Q: What does r²SCAN give for Ca2Ag2Au (space group C2/m)?
A: The unscreened Drude plasma energy is 3.89 eV, the smallest principal Drude plasma energy ħω_p is 3.78 eV, the energy of the lowest plasmon mode is 8.97 eV, the −ε_1/ε_2 at 633 nm is 0.57, the solar absorptance of an opaque sample is 34 % and the luminous transmittance of a 10 nm thick film is 36 %.

Task: estimate the r²SCAN result for CaAu2GaAl (space group I-4m2).
Answer: unscreened Drude plasma energy 6.34 eV, smallest principal Drude plasma energy ħω_p 5.45 eV, energy of the lowest plasmon mode 12.10 eV, −ε_1/ε_2 at 633 nm 0.91, solar absorptance of an opaque sample 28 % and luminous transmittance of a 10 nm thick film 29 %

Task: estimate the r²SCAN result for Y10Sn3As3 (space group P-62m).
Answer: unscreened Drude plasma energy 1.88 eV, smallest principal Drude plasma energy ħω_p 1.78 eV, energy of the lowest plasmon mode 14.52 eV, solar absorptance of an opaque sample 55 %, luminous transmittance of a 10 nm thick film 33 % and energy width ΔE of the hyperbolic window 0.00 eV

Task: estimate the r²SCAN result for ordered BaAu3Ge0.5Si0.5 (space group C2/m).
Answer: unscreened Drude plasma energy 4.43 eV, energy of the lowest plasmon mode 10.69 eV, −ε_1/ε_2 at 633 nm 0.43, solar absorptance of an opaque sample 38 %, luminous transmittance of a 10 nm thick film 33 % and energy width ΔE of the hyperbolic window 0.00 eV